First-principles data

## Zr3GeO8 [Cmmm], neutral H_{i} center, 24-atom cell, from the pure elements
GGA-PBEsol results
formation energy: 0.67 eV